{"formula": "CaCl₆Na₂V", "sg": "R3", "xc": "r2SCAN + spin-orbit coupling", "magnetic anisotropy constant K [MJ/m³]": -0.0010, "E_MCA [meV per magnetic atom]": -0.0015}